[DD-PBE0] fluorine interstitial defect in amorphous In-Ga-Zn oxide of metal composition In:Ga:Zn = 2:1:1, site occupied as fluoride at defect charge -1, F shared by two In cations 2.11 and 2.30 Å away, electron chemical potential at the CBM, ½F2 reference state (remark: a learned potential made the glass; not checked against measurements; one site in one model; includes a lasting rearrangement of the glass): formation energy in charge state -1 = -3.41 eV
[RPBE//rev-vdW-DF2] O2 on Ni-terminated δ-Ni2Si(100), indexed with b < a < c (remark: the same calculation in rev-vdW-DF2 missed its lab check; some starts fell apart, so it may be short-lived): binding energy to the surface (negative if bound) = -1.15 eV, E_f (vs. H2O(g), H2(g)) = 3.57 eV
[r²SCAN + T-matrix and Boltzmann transport] m-HfO2, substitutional nitrogen impurity at the oxygen site, threefold-coordinated O site, -1 charge state, free-carrier scattering neglected, defect concentration 1×10²⁰ cm⁻³, directionally averaged (remark: this method missed its lab check on dopants that give free carriers; the defect's scattering is probably a little low; the host's anharmonic force constants fit less well than usual): κph at 300 K for a 20 nm phonon-boundary scattering length = 5.28 W m⁻¹ K⁻¹, κph at 300 K for a 100 nm phonon-boundary scattering length = 8.23 W m⁻¹ K⁻¹, κph at 300 K for a 1000 nm phonon-boundary scattering length = 11.4 W m⁻¹ K⁻¹
[r²SCAN+rVV10 on rescaled rev-vdW-DF2 geometries] one Ti atom filling a single Rh vacancy 0.2 Å beneath the Al/Rh-terminated (110) facet of RhAl (remark: the same calculation in rev-vdW-DF2 missed its lab check on pure metals): reaction energy ΔE for host + Ti(s) → Ti-substituted host + Rh(s) = 1.70 eV, segregation energy relative to the equivalent site 4.3 Å below the surface (negative if this site is favored) = -0.84 eV
[B2GP-PLYP-D3(BJ)//ωB97X-D3(BJ)] reaction AsH2(SH)(g) + e⁻ → AsH(SH)⁻(g) + H(g) (remark: not checked against measurements): thermochemical onset at 0 K = 1.49 eV
[LDA] wurtzite AlN with B on 12.5% of the cation sites and Y on 12.5% of the cation sites, stress-free, one quasi-random Al36B6Y6N48 cell, lowest unconstrained path found for polarization reversal in 48 formula units (remark: not checked against measurements): energy barrier for polarization reversal = 58.6 meV per formula unit
[TASK on r²SCAN+rVV10 geometries] shorted FeCAP made of (111)-oriented Pca21 ZrO2 and Ti(0001) electrodes, 6 cation planes thick, hcp Ti strained to fit the film, single domain, polarization counted from cubic fluorite (remark: not checked against measurements; the electrode is strained by up to 7.4%; an electrode reconstructed; an interface reacted): normal component of the electric field within the film (negative if directed against the polarisation) = 0.7 MV/cm
[HSE06 ΔSCF on r²SCAN+rVV10 geometries] bare monoclinic ZrO2(-111), Hf atom (in C6H18HfN3; bonded to 3 N, and to 3 O of the surface) of the adsorbed product of the step Hf(NMe2)4 → Hf(NMe2)3* + NMe2*, coverage 0.75 per nm² (remark: its lab check passed, but had no case like this; its calibration, in a metal, may not carry over; the product may have lower forms; less sure for a transition metal in a compound): Hf 4f7/2 binding energy (referenced to the vacuum level of the adsorbate-free surface, calibrated to one measured line) = 20.90 eV
[PBEsol ΔSCF on r²SCAN+rVV10 geometries] Mo(110) with one threefold-site O atom per two top-layer Mo atoms (2×1 periodicity), C atom (bonded to 3 H and C; one of 3 alike) of intact adsorbed tBuCOOH, surface coverage 0.89 nm⁻² (remark: not checked against measurements; the hole is probably overscreened in this small cell; a charge-transfer final state, so the main line may lie higher): core-level C 1s binding-energy shift (relative to C bonded to 3 H and C in gaseous tBuCOOH, after adding the adsorbate-free surface's work function) = -0.02 eV
[HISS] interstitial O in amorphous In-Ga oxide (In:Ga = 1:2), Fermi level at the conduction band minimum, against ½O2 (remark: a learned potential made the glass; not checked against measurements, and a related check on crystals missed): standard deviation of the defect formation energy across sites (q = 0) = 0.31 eV, standard deviation of the defect formation energy across sites (q = -2) = 0.38 eV
[PBEsol on HSE06 geometries] Si2N2O (Cmc21), F on O's site next to a vacancy of N, charge -1, spin 1/2, about C1 symmetry, nucleus: Si with 1 O at 1.66 Å, 2 N at 1.78 to 1.81 Å and 1 Si at 2.52 Å, 3.01 Å from the atom with the most spin (remark: the isotropic part lacks core polarization): ²⁹Si a_iso = -9.60 MHz, anisotropic part b of the silicon-29 hyperfine interaction (where A∥ = a + 2b) = -9.33 MHz
[HSE06] 1T-SnS2 (monolayer, free-standing), defect: C adatom (remark: a further charge may be stable): q at EF = E_VBM + Eg/2 = 1 e, maximum stable charge state = 2 e, minimum stable charge state = 0.00 e
[DD-PBE0 on HSE06 geometries] wurtzite GaN (P63mc), As on N's site next to a vacancy of N, charge 0, spin 1/2, about Cs symmetry, nucleus: Ga with 3 N at 1.95 to 1.97 Å and 1 Ga at 2.61 Å, 3.21 Å from the atom with the most spin (remark: the isotropic part lacks core polarization): isotropic hf interaction constant a of ⁶⁹Ga = 460 MHz, ⁶⁹Ga anisotropic hyperfine parameter b (A∥ = a + 2b) = 26.1 MHz
[optB88-vdW//r²SCAN+rVV10] amorphous Al2O3 with 7.2 OH/nm², reaction [C2H5S]* + MoCl5 → Cl* + [C2H5S]MoCl4 at a full inhibitor layer of ethanethiol (bound by EtSH + OH* → C2H5S* + H2O; 4.5 per nm²), less one molecule per cell,, simulation cell cross-section 1.11 nm² (remark: not checked against measurements; one patch of a glass that a learned potential made; the slab has a lower form): net reaction energy with reactants and products at infinite separation = -0.73 eV
[r²SCAN+rVV10] monoclinic (P21/c) ZrO2 with Sb on 6.25% of the cation sites and compensating vacancies on 1.56% of the O sites, stress-free, one quasi-random Zr30Sb2O63 cell: mean Bader net atomic charge on antimony = 2.03 e, mean Bader net atomic charge on zirconium = 2.68 e, mean Bader net atomic charge on oxygen = -1.34 e
[r2SCAN] wurtzite ZnO, interstitial cobalt (Co_{i}) diffusion, path: the lowest for long-range travel within one plane, charge +2 (remark: a rival form or path lies close; the supercell may bias an open shell's anisotropy; a doubtful electronic state; not checked against measurements): minimum eigenvalue of ΔPij = Pij(saddle) − ⟨Pij(ground state)⟩, averaged over orientations, P being the elastic dipole tensor (positive for expansion) = 4.4 eV, intermediate principal value of the saddle-point elastic dipole tensor relative to the orientation-averaged ground state (positive = expansive) = 5.8 eV, maximum eigenvalue of the elastic dipole difference P_saddle − ⟨Pgs⟩, with ⟨ ⟩ the average over orientations (positive = expansive) = 9.7 eV
[r²SCAN on r²SCAN+rVV10 geometries] bare Pnma-NiSi(010) (shortest cell edge along b), C atom (bonded to 2 H, O and C) of intact adsorbed EtOH, surface coverage 0.89 nm⁻² (remark: the thin slab distorts; the surface is metastable, as it has a lower form): ground-state q_Bader(C) = 0.38 e, q_Bader(C) with the core hole (hole charge included) = -0.66 e, Bader electron gain ΔN of the adsorbate in response to core ionization (overestimates the transferred charge) = 0.47
[PBE0-D3(BJ) on r²SCAN+rVV10 geometries] amorphous HfAl2O5, reaction Al-O + HF → Al-F + H-O of one molecule with one Al-O bond, at one 1.85 Å bond picked for a low transition state, with the attacked Al bonded to 5 O, and the leaving O to 3 Al at angles of 95° and 125° to the bond (remark: a learned potential made the glass; the molecule falls apart with no barrier; the attacked bond doesn't fully break): calculated Γ-point band gap of the product supercell = 6.40 eV
[ωB97M-V//ωB97X-D3(BJ)] TaF(OH)⁺ + F + 2e⁻ channel in electron ionization of gaseous TaF2(OH) (remark: not checked against measurements): thermochemical onset at 0 K = 14.04 eV
[PBE0-D3(BJ)//ωB97X-D3(BJ)] gas-phase dissociative electron attachment e⁻ + GeMe(CF3) → GeMe⁻ + CF3 (remark: not checked against measurements): thermochemical onset at 0 K = 1.80 eV
[PBEsol on rescaled r²SCAN geometries] an extra N atom in amorphous Ta4N5, mean over cells, without zero-point energy (remark: not checked against measurements; the glass itself settled at a site, which makes this unsure; a most stable site has a host atom moved to another place, and a lower one may have been missed; an unconverged hop may be higher; exchange with the host's own atoms wasn't searched, and may be easier; for H in metallic glasses such barriers are mostly above the measured ones; a learned potential made the glass): Ea,diff = 3.58 eV
[DLPNO-CCSD(T)/CBS//B3LYP-D4 plus ωB97M-V/SMD solvation] aqueous H2O2 oxidation of the Ge–H bond in the SiGe model cluster GeH(SiH3)F–H, alternative to the lowest reaction path found, via single-step oxidation, 3 extra explicit waters, c(etchant) = 1 mol/L (remark: this method missed its lab check; ωB97M-V's barriers for Ge and SiGe are far above those from measured etch rates): Gibbs free energy barrier at 25 °C (largest rise from the reactants or any preceding minimum) = 146.5 kJ mol⁻¹
[harmonic transition-state theory on r²SCAN+rVV10//rev-vdW-DF2] SiF2I_ad → SiF2_ad + I_ad on PtSi (011) (Si-terminated, axes b < a < c) (remark: the same calculation in rev-vdW-DF2 missed its lab check on barriers): log10(k1/s⁻¹), forward step, T = 200 °C = 11.8, log10(k1/s⁻¹), forward step, T = 300 °C = 11.9, log10(k1/s⁻¹), forward step, T = 400 °C = 12.1, log10 kb (s⁻¹ per site, unit coverages) at 300 °C = 8.0
[PBEsol ΔSCF on r²SCAN geometries] alpha-quartz SiO2 (P3221), Mg on Si's site next to Sn on Si's site, charge -2, atom: Mg with 4 O at 1.87 to 1.93 Å, part of the defect (remark: such values missed their lab check, which had only other elements; the frozen core may make Mg's shifts 10 to 20% too large): Mg 2p core-level shift with respect to Mg_Si in the -2 charge state = 0.16 eV